Calculated properties

MgLi2O2 (No. 164) was studied in r²SCAN+D3(BJ), where its hole mass (harmonic mean over directions) equals 1.278 m_e.